DFT results

According to DFT (r2SCAN), Rh3GeBi2 [Cmc21] has a volume of 19 Å³ per atom. At the DFT (r2SCAN) level, Pd6PtSn12 [R-3] shows a volume of 24 Å³ per atom. According to DFT (r2SCAN), PtNaRbP$_{2}$ [No. 63] has a volume of 24 Å³ per atom. According to DFT (r2SCAN), In$_{2}$Zn$_{15}$Ca$_{2}$ [No. 166] has a volume of 17 Å³ per atom. At the r2SCAN+rVV10 level, TcBaBr$_{6}$ [No. 12] shows a volume of 31 Å³ per atom. At the DFT (r2SCAN) level, Rh4PdGa3 [P4/mmm] shows a volume of 14 Å³ per atom. According to DFT (r2SCAN), Ir$_{9}$RhCo$_{2}$ [No. 123] has a volume of 14 Å³ per atom. At the DFT (r2SCAN) level, ZrSc$_{3}$C$_{2}$Te$_{2}$ [No. 156] shows a volume of 18 Å³ per atom. According to r2SCAN+U, CoAlF5 [C2/m] has a volume of 12 Å³ per atom. According to DFT (r2SCAN), Cu14GeSi [Amm2] has a volume of 12 Å³ per atom. At the DFT (r2SCAN) level, BiRhBa$_{4}$ [No. 15] shows a volume of 43 Å³ per atom. According to r2SCAN+U, MoInMgO$_{4}$ [No. 74] has a volume of 12 Å³ per atom. At the DFT (r2SCAN) level, AmScO$_{3}$ [No. 62] shows a volume of 13 Å³ per atom. At the DFT (r2SCAN) level, Al$_{8}$Fe$_{4}$Tm [No. 139] shows a volume of 14 Å³ per atom. According to DFT (r2SCAN), Pt$_{12}$Hf$_{3}$Sc [No. 123] has a volume of 16 Å³ per atom. According to DFT (r2SCAN), Sn$_{3}$GaIr$_{2}$Ca$_{2}$ [No. 8] has a volume of 21 Å³ per atom.